{"compound": "HfNbCN", "space_group": "R3m", "system": "+4.5% biaxial strain in the (0001) plane", "method": "GGA-PBE", "electronic DOS in a window of about ±0.2 eV centered on the Fermi energy [states/eV per atom]": 0.365, "average Fermi velocity [10⁵ m/s]": 6.438}
{"compound": "germanium diselenide", "system": "2D slab", "method": "HSE", "computed electronic band gap [eV]": 1.54}
{"compound": "trigonal Ga1 In3 S2 Se2", "space_group": "P3m1", "method": "PBE+D3(BJ)", "remark": "doubtful", "⟨ε_∞⟩": 7.853}
{"compound": "GeSiO4", "space_group": "Cmmm", "system": "at 3 GPa", "method": "GGA-PBEsol", "lowest optical phonon frequency at Γ (imaginary shown as negative) [cm-1]": 177.2, "⟨ε_∞⟩": 3.854}
{"compound": "LaScTa2O8", "space_group": "Cm", "system": "+1% biaxial strain in the (001) plane", "method": "GGA-PBEsol", "average volume per atom [Å3/atom]": 13.5}
{"compound": "orthorhombic zirconium", "space_group": "Ibam", "method": "GGA-PBE", "remark": "doubtful: it includes the strain energy of another functional's geometry", "E − E_bcc [meV per atom]": -68.32}
{"compound": "rhombohedral bismuth iron aluminum oxide (Bi₂FeAlO₆)", "space_group": "R3", "system": "+3% uniaxial strain along [0001]", "method": "GGA-PBE", "remark": "doubtful", "computed electronic band gap [eV]": 1.10}
{"compound": "rhombohedral lithium tungsten oxide (Li₈WO₆)", "space_group": "R-3", "system": "+3% biaxial strain in the (0001) plane", "method": "GGA-PBEsol", "remark": "doubtful", "electronic DOS in a window of about ±0.4 eV centered on the Fermi energy [states/eV per atom]": 0.463}